- LuCu₂Si₂ (I4/mmm), r2SCAN-optimized geometry: PBEsol + Boltzmann transport with a constant mean free path (remark: the same calculation in r2SCAN missed its lab check) apparent carrier concentration from the magnitude of the mean Hall coefficient at 295 K 1.87 ×10²² cm⁻³, Hall-effect mobility at 295 K per nm of carrier mean free path 1.96 cm² V⁻¹ s⁻¹
- La₃Ni₄Ga₂ (C2/m), r2SCAN-relaxed structure, b < c < a: LAK + Boltzmann transport with a constant mean free path (remark: the same calculation in r2SCAN missed its lab check) apparent carrier concentration from the magnitude of the mean Hall coefficient at 295 K 3.23 ×10²² cm⁻³, Hall-effect mobility at 295 K per nm of carrier mean free path 0.998 cm² V⁻¹ s⁻¹
- InNbS₂ (P6̄m2), r2SCAN-optimized geometry: HSE06 + Boltzmann transport with a constant mean free path (remark: the same calculation in r2SCAN missed its lab check) apparent carrier concentration from the magnitude of the mean Hall coefficient at 295 K 1.93 ×10²² cm⁻³, Hall-effect mobility at 295 K per nm of carrier mean free path 1.29 cm² V⁻¹ s⁻¹
- ScRuSi (Pnma), r2SCAN structure, axes b < a < c: PBEsol + Boltzmann transport with a constant mean free path (remark: the same calculation in r2SCAN missed its lab check; so anisotropic that a polycrystal's value can lie far from the mean) apparent carrier concentration from the magnitude of the mean Hall coefficient at 295 K 1.59 ×10²² cm⁻³, Hall-effect mobility at 295 K per nm of carrier mean free path 2.87 cm² V⁻¹ s⁻¹
- Y₂Al (Pnma), DFT-r2SCAN optimised structure, b_0 < a_0 < c_0: PBEsol + Boltzmann transport with a constant mean free path (remark: the same calculation in r2SCAN missed its lab check) apparent carrier concentration from the magnitude of the mean Hall coefficient at 295 K 3.06 ×10²² cm⁻³, Hall-effect mobility at 295 K per nm of carrier mean free path 0.832 cm² V⁻¹ s⁻¹
- Mg3Pt (P63/mmc), r2SCAN structure: HSE06 + Boltzmann transport with a constant mean free path (remark: the same calculation in r2SCAN missed its lab check) apparent carrier concentration from the magnitude of the mean Hall coefficient at 295 K 51.2 ×10²² cm⁻³, Hall-effect mobility at 295 K per nm of carrier mean free path 0.112 cm² V⁻¹ s⁻¹
- Zr₂PdH₂ (I4/mmm), r2SCAN-optimized geometry: LAK + Boltzmann transport with a constant mean free path (remark: the same calculation in r2SCAN missed its lab check) apparent carrier concentration from the magnitude of the mean Hall coefficient at 295 K 9.87 ×10²² cm⁻³, Hall-effect mobility at 295 K per nm of carrier mean free path 0.686 cm² V⁻¹ s⁻¹
- β-brass (CuZn) (Pm3̄m), r2SCAN-optimized geometry: PBEsol + Boltzmann transport with a constant mean free path (remark: the same calculation in r2SCAN missed its lab check) apparent carrier concentration from the magnitude of the mean Hall coefficient at 295 K 14.4 ×10²² cm⁻³, Hall-effect mobility at 295 K per nm of carrier mean free path 0.610 cm² V⁻¹ s⁻¹
- Rb (Im-3m), r2SCAN structure: r2SCAN+SOC + Boltzmann transport with a constant mean free path (remark: the same calculation in r2SCAN missed its lab check) apparent carrier concentration from the magnitude of the mean Hall coefficient at 295 K 1.05 ×10²² cm⁻³, Hall-effect mobility at 295 K per nm of carrier mean free path 2.24 cm² V⁻¹ s⁻¹
- SrAl2Si2 (P-3m1), r2SCAN structure: PBEsol + Boltzmann transport with a constant mean free path (remark: the same calculation in r2SCAN missed its lab check; the mean Hall coefficient's sign depends on the scattering that is assumed; so anisotropic that a polycrystal's value can lie far from the mean) apparent carrier concentration from the magnitude of the mean Hall coefficient at 295 K 1.04 ×10²² cm⁻³, Hall-effect mobility at 295 K per nm of carrier mean free path 0.950 cm² V⁻¹ s⁻¹
- W2NiP3 (C2/m), r2SCAN structure, axes b < c < a: PBEsol + Boltzmann transport with a constant mean free path (remark: the same calculation in r2SCAN missed its lab check) apparent carrier concentration from the magnitude of the mean Hall coefficient at 295 K 7.46 ×10²² cm⁻³, Hall-effect mobility at 295 K per nm of carrier mean free path 0.390 cm² V⁻¹ s⁻¹
- W (Im-3m), r2SCAN structure: r2SCAN+SOC + Boltzmann transport with a constant mean free path (remark: the same calculation in r2SCAN missed its lab check; the mean Hall coefficient's sign depends on the scattering that is assumed) apparent carrier concentration from the magnitude of the mean Hall coefficient at 295 K 121 ×10²² cm⁻³, Hall-effect mobility at 295 K per nm of carrier mean free path 0.0502 cm² V⁻¹ s⁻¹
- YRu3B2 (P6/mmm), r2SCAN structure: HSE06 + Boltzmann transport with a constant mean free path (remark: the same calculation in r2SCAN missed its lab check) apparent carrier concentration from the magnitude of the mean Hall coefficient at 295 K 4.72 ×10²² cm⁻³, Hall-effect mobility at 295 K per nm of carrier mean free path 1.26 cm² V⁻¹ s⁻¹
- Ni₂SnP (Pnma), r2SCAN-relaxed structure, b < c < a: PBEsol + Boltzmann transport with a constant mean free path (remark: the same calculation in r2SCAN missed its lab check; so anisotropic that a polycrystal's value can lie far from the mean) apparent carrier concentration from the magnitude of the mean Hall coefficient at 295 K 5.31 ×10²² cm⁻³, Hall-effect mobility at 295 K per nm of carrier mean free path 0.776 cm² V⁻¹ s⁻¹
- ZrCuSi (Pnma), DFT-r2SCAN optimised structure, b_0 < a_0 < c_0: r2SCAN + Boltzmann transport with a constant mean free path (remark: this method missed its lab check) apparent carrier concentration from the magnitude of the mean Hall coefficient at 295 K 2.20 ×10²² cm⁻³, Hall-effect mobility at 295 K per nm of carrier mean free path 1.46 cm² V⁻¹ s⁻¹
- Lu₂Pd₂In (P4/mbm), r2SCAN-optimized geometry: LAK + Boltzmann transport with a constant mean free path (remark: the same calculation in r2SCAN missed its lab check) apparent carrier concentration from the magnitude of the mean Hall coefficient at 295 K 2.05 ×10²² cm⁻³, Hall-effect mobility at 295 K per nm of carrier mean free path 1.41 cm² V⁻¹ s⁻¹
- hexagonal WC (P-6m2), r2SCAN structure: r2SCAN+SOC + Boltzmann transport with a constant mean free path (remark: the same calculation in r2SCAN missed its lab check) apparent carrier concentration from the magnitude of the mean Hall coefficient at 295 K 0.501 ×10²² cm⁻³, Hall-effect mobility at 295 K per nm of carrier mean free path 3.95 cm² V⁻¹ s⁻¹
- LaAl₄ (I4/mmm), r2SCAN-optimized geometry: HSE06 + Boltzmann transport with a constant mean free path (remark: the same calculation in r2SCAN missed its lab check) apparent carrier concentration from the magnitude of the mean Hall coefficient at 295 K 2.21 ×10²² cm⁻³, Hall-effect mobility at 295 K per nm of carrier mean free path 2.12 cm² V⁻¹ s⁻¹
- Lu₅Ni₂In₄ (Pbam), relaxed using the r2SCAN functional, c the shortest axis and b the longest: r2SCAN + Boltzmann transport with a constant mean free path (remark: this method missed its lab check; so anisotropic that a polycrystal's value can lie far from the mean) apparent carrier concentration from the magnitude of the mean Hall coefficient at 295 K 1.84 ×10²² cm⁻³, Hall-effect mobility at 295 K per nm of carrier mean free path 1.63 cm² V⁻¹ s⁻¹
- TaNiAs (Pnma), DFT-r2SCAN optimised structure, b_0 < a_0 < c_0: HSE06 + Boltzmann transport with a constant mean free path (remark: the same calculation in r2SCAN missed its lab check) apparent carrier concentration from the magnitude of the mean Hall coefficient at 295 K 0.192 ×10²² cm⁻³, Hall-effect mobility at 295 K per nm of carrier mean free path 6.03 cm² V⁻¹ s⁻¹
- LaPdCd₂ (Cmcm), after r2SCAN structural relaxation, unit cell with a < c < b: r2SCAN + Boltzmann transport with a constant mean free path (remark: this method missed its lab check; so anisotropic that a polycrystal's value can lie far from the mean) apparent carrier concentration from the magnitude of the mean Hall coefficient at 295 K 1.74 ×10²² cm⁻³, Hall-effect mobility at 295 K per nm of carrier mean free path 1.61 cm² V⁻¹ s⁻¹
- Heusler ScNi₂In, r2SCAN-optimized geometry: PBEsol + Boltzmann transport with a constant mean free path (remark: the same calculation in r2SCAN missed its lab check) apparent carrier concentration from the magnitude of the mean Hall coefficient at 295 K 6.38 ×10²² cm⁻³, Hall-effect mobility at 295 K per nm of carrier mean free path 1.07 cm² V⁻¹ s⁻¹
- ScPt₂In (Fm3̄m), r2SCAN-optimized geometry: r2SCAN + Boltzmann transport with a constant mean free path (remark: this method missed its lab check; the lattice has imaginary phonons at 295 K in one or more functionals; the bands' parts of the mean Hall coefficient nearly cancel, so unequal scattering could change even its sign) apparent carrier concentration from the magnitude of the mean Hall coefficient at 295 K 16.2 ×10²² cm⁻³, Hall-effect mobility at 295 K per nm of carrier mean free path 0.400 cm² V⁻¹ s⁻¹
- Y₄PdGa₁₂ (Im3̄m), r2SCAN-optimized geometry: r2SCAN + Boltzmann transport with a constant mean free path (remark: this method missed its lab check; the bands' parts of the mean Hall coefficient nearly cancel, so unequal scattering could change even its sign) apparent carrier concentration from the magnitude of the mean Hall coefficient at 295 K 0.875 ×10²² cm⁻³, Hall-effect mobility at 295 K per nm of carrier mean free path 2.75 cm² V⁻¹ s⁻¹